DFT results

1. AgMgGaTe3 (silver magnesium gallium telluride) (space group No. 9): G0W0 with spin-orbit coupling calculated bandgap energy 1.69 eV
2. ZrTiC (space group Pmmn): r2SCAN meta-GGA E_form -0.64 eV per atom
3. CuTi4Se8 (copper titanium selenide) (space group No. 164): DFT (PBEsol) shear modulus μ 36 GPa, Young modulus 89 GPa
4. Sr4PbO6 (space group R-3c): r²SCANh calculated bandgap energy 3.42 eV